Calculated properties

HSE06@PBE predicts that PbCdS$_{2}$ (space group P3m1, trigonal) (constrained to the PbCdSe$_{2}$ lattice) has a theoretical direct band gap of 2.377 eV.

HSE06+D3(BJ) predicts that W2MoSe4Te2 (space group P3m1) (remark: doubtful: it includes the strain energy of another functional's geometry) has a ΔH$_{f}$ of -0.47 eV per atom.

r2SCAN meta-GGA gives NbRuIrCu (space group Pmmm, orthorhombic) ((001) plane strained biaxially by +2.4%) a cell length a of 3.704 Å, a length of lattice vector b of 4.017 Å, a c-axis lattice parameter of 3.905 Å, a mass per unit volume of 12.85 g/cm³, a mean nearest-neighbor separation of 2.691 Å and a shortest Nb–neighbor distance in the first coordination shell of 2.691 Å.

GGA-PBEsol predicts that IrAg7 (space group Fm-3m) (at 6 GPa) has a volume of 15.6 Å^3/atom.

r2SCAN meta-GGA predicts that Ni$_{2}$Ge (space group P4/nmm, tetragonal) has a DOS within ~0.2 eV of E$_{F}$ of 0.256 states/eV per atom and an energy relative to the Pnma phase of 24.17 meV per atom.

GGA-PBEsol predicts that Ti$_{5}$Nb$_{4}$Al (space group P4/mmm, tetragonal) (remark: without LO-TO splitting) has a maximum zone-center phonon frequency (no LO-TO splitting) of 299 cm⁻¹.

DFT-LDA predicts that LiGa$_{2}$PSe$_{2}$ (space group I$\bar{4}$m2, tetragonal) has a volume of 21.4 Å^3/atom.

DFT-LDA predicts that CrIn$_{2}$Se$_{2}$S$_{2}$ (space group Imma, orthorhombic) (ferromagnetically ordered) has a DOS within ~0.4 eV of E$_{F}$ of 0.332 states/eV per atom, a DOS spin polarization near E$_{F}$ of 15.74 % and a maximum local spin moment of 3.562 μ_B.

DFT-LDA predicts that Hf$_{2}$SnS$_{4}$Se$_{2}$ (space group P3m1, trigonal) (ε$_{biax}$ = +1.5% in the (0001) plane, all other strains zero) has an elastic strain energy of 4.819 meV per atom and an average in-plane stress (tensile positive) of 2.366 GPa.

HSE06 hybrid DFT gives Sr5La (space group P4/mmm) (remark: doubtful: it includes the strain energy of another functional's geometry) a ΔH$_{f}$ of 0.10 eV per atom.

r2SCAN meta-GGA gives CaLa$_{3}$Pt$_{2}$Si$_{2}$ (space group P1, triclinic) a volume of 25.5 Å^3/atom.

GGA-PBEsol predicts that FeAlSn (space group I4mm, tetragonal) ((001) plane strained biaxially by +2.25%) has a total magnetic moment per atom of 0.33 Bohr magnetons per atom.

HSE06 hybrid DFT gives MgZrRuRh (space group P$\bar{4}$2m, tetragonal) a volume of 15.9 Å^3/atom.

HSE06 hybrid DFT predicts that MoNiAg2Al6 (space group Amm2) (-2% uniaxial strain along [100]) has a DOS within ~0.2 eV of E$_{F}$ of 0.205 states/eV per atom, an elastic strain energy of 2.858 meV per atom and a stress along the uniaxial loading direction (positive for tension) of -2.874 GPa.

r²SCAN+SOC gives Pt$_{2}$Mg$_{3}$ (space group P$\bar{3}$m1, trigonal) a ΔH$_{f}$ of -0.71 eV per atom.

r2SCAN meta-GGA predicts that Au$_{3}$AgSn$_{3}$ (space group Cm, monoclinic) has a theoretical E$_{gap}$ of 0.00 eV.